MACE-MPA-0 (machine-learned potential) run on Os6Al2C [P4/mmm] finished: bulk modulus = 284 GPa
PET-OMAD-S (machine-learned potential) run on PtZnSeTe [P4/mmm] finished: bulk modulus = 100 GPa
PET-OMAD-S (machine-learned potential) run on tetragonal In2PSb [P-4m2] finished: bulk modulus = 51 GPa
PET-OMat-S (machine-learned potential) run on cubic FeSbV, lattice parameters set to NbFeSb values finished: bulk modulus = 100 GPa
LDA run on rock-salt SnTe [Fm-3m] finished: bulk modulus = 49 GPa; vs measured: bulk modulus 43.5 GPa (cubic, 300 K)
PET-OMAD-S (machine-learned potential) run on LaSc2AlN4 [P2/m], on the lattice of YSc2AlN4 finished: bulk modulus = 215 GPa
PET-OMat-S (machine-learned potential) run on orthorhombic Co4HfSi4Zr [Cmmm] finished: bulk modulus = 180 GPa
GGA-PBE run on tetragonal MgMnSe2 [P-4m2] finished: bulk modulus = 46 GPa
GGA-PBEsol run on YScGaN3 [P3m1] finished: bulk modulus = 195 GPa
r²SCAN run on cubic dititanium carbide [Fd-3m] finished: bulk modulus = 148 GPa
rigid-ion Morse (force field) run on tetragonal Ca2O6TiZr [P4mm] (remark: doubtful: it relaxed to a cell whose proportions differ from the given one's by over 8%) finished: bulk modulus = 154 GPa
GGA-PBE run on cubic LuNiP [F-43m] finished: bulk modulus = 117 GPa
MACE-MPA-0 (machine-learned potential) run on tetragonal BrO2Sb [P4/mmm] finished: bulk modulus = 76 GPa
PET-OMAD-S (machine-learned potential) run on MgO [Fm-3m] finished: bulk modulus = 163 GPa; vs measured: bulk modulus 167 GPa (room temperature or extrapolated to static limit)
PBE+D3(BJ) run on rhombohedral zinc chloride [R-3m] finished: bulk modulus = 26 GPa; vs measured: ZnCl2 (distorted CdI2 type): bulk modulus 45 GPa (high-pressure form)
GGA-PBEsol run on tetragonal Pd2Si2Y [I4/mmm] finished: bulk modulus = 145 GPa
MACE-MPA-0 (machine-learned potential) run on orthorhombic NbSi2V [Pmmm] finished: bulk modulus = 181 GPa
BLYP run on trigonal CaO2Zn [P3m1] finished: bulk modulus = 85 GPa
PET-OMat-S (machine-learned potential) run on monoclinic In4Mg3N8Zn3 [C2] finished: bulk modulus = 64 GPa
r2SCAN+rVV10 run on L12 ScPt3 [Pm-3m] finished: bulk modulus = 227 GPa
MACE-MPA-0 (machine-learned potential) run on TlScZr2O6 [Amm2] finished: bulk modulus = 40 GPa
r2SCAN+D3(BJ) run on rhombohedral LiNbO6Sr3 [R-3c] finished: bulk modulus = 104 GPa
rev-vdW-DF2 run on hexagonal boron arsenide [P6_3/mmc] finished: bulk modulus = 62 GPa; vs measured: BAs (cubic, F-43m): bulk modulus 148 GPa
GGA-PBE run on orthorhombic AlBiGaN [Pmm2] finished: bulk modulus = 66 GPa